Compound  Space group  Case  Functional  Remark  Result  lab value
CdZnS2  Pmc21  -  DFT (PBE)  -  lattice parameter along the a axis 3.996 Å; lattice parameter b 6.997 Å; lattice constant c 6.579 Å; crystal density 4.368 g/cm3; mean nearest-neighbor separation 2.411 Å  -
ordered Sn$_{1.5}$Si$_{0.5}$Pb$_3$  R3m  -  DFT-LDA  -  near-Fermi-level density of states (DOS, window half-width ≈ 0.2 eV) 0.175 states/eV per atom  -
potassium yttrium tetrafluoride  R$\bar{3}$m  -  DFT (PBE)  -  Hill shear modulus 26.42 GPa; VRH-averaged elastic modulus E 67.20 GPa; C$_{11}$ 97.43 GPa; C$_{12}$ 44.70 GPa; C$_{13}$ 25.27 GPa  -
CsRbCl2  P-3m1  +1% biaxial strain in the (0001) plane  DFT (PBEsol)  -  ε$_⊥$ (normal to the (0001) plane) -0.693 %  -
SnTaSe$_4$  -  2D slab  rev-vdW-DF2  -  work function Φ 5.51 eV  -
cubic SrTiO3  Pm-3m  +2.4% uniaxial strain along [111]  PBE0  -  computed minimum vertical band gap 4.224 eV  unstrained SrTiO3 (Pm-3m): smallest direct gap 3.74 eV (photoelectrolysis quantum efficiency)
HfVO4  Cmmm  +3% biaxial strain in the (001) plane  DFT (PBEsol)  -  maximum distance from V to its first-shell neighbors 1.974 Å; ε$_⊥$ (normal to the (001) plane) -2.356 %  -
zinc gallium selenide  Fmm2  -  DFT (PBEsol)  -  crystal density 5.260 g/cm3; mean nearest-neighbor separation 2.440 Å  ZnGa2Se4 (phase not stated): density 5.21 g/cm³ (structure assignment uncertain)
Pt$_3$AlAgO$_8$  R3m  -  MACE-MPA-0+D3(BJ) (machine-learned potential)  -  softest optical mode frequency at q = 0 (negative if unstable) 94.79 cm-1  -
Sn2GeSi  R3m  +2.4% uniaxial strain along [11-20], other dimensions held  DFT (PBE)  -  mean nearest-neighbor separation 2.627 Å; minimum first-shell distance around Ge 2.591 Å; maximum distance from Ge to its first-shell neighbors 2.697 Å  -
PbCa$_3$  Pm$\bar{3}$m  +1% biaxial strain in the (110) plane  DFT (PBEsol)  doubtful: the average over energy may be far from the value at the Fermi level itself, and can even change the other way  near-Fermi-level density of states (DOS, window half-width ≈ 0.2 eV) 0.703 states/eV per atom; mean magnitude of the group velocity on the Fermi surface 1.716 10⁵ m/s  -
lead(II) oxide  -  2D slab, +3% uniaxial strain in its plane, at right angles to a shortest lattice vector  r2SCAN meta-GGA  -  E$_{vac}$ − E$_{VBM}$ 4.78 eV  -
VSc$_2$  P$\bar{6}$m2  -  PW91  -  formation enthalpy 0.22 eV atom⁻¹  -
InLi$_2$Mg  Fm$\bar{3}$m  -  r2SCAN meta-GGA  -  near-Fermi-level density of states (DOS, window half-width ≈ 0.2 eV) 0.277 states/eV per atom; mean magnitude of the group velocity on the Fermi surface 10.60 10⁵ m/s  -
V$_{11}$NaO$_{17}$  Cm  -  PBE+U  -  lattice parameter along the a axis 10.50 Å; lattice parameter b 6.061 Å; lattice constant c 12.55 Å; ∠(a, c) of the conventional cell 104.3 deg  -
hexagonal mercury(II) oxide  -  -0.75% uniaxial strain along [1-100]  PBE+D3(BJ)  doubtful  mean nearest-neighbor separation 2.072 Å; minimum first-shell distance around O 2.072 Å; maximum distance from O to its first-shell neighbors 2.072 Å  -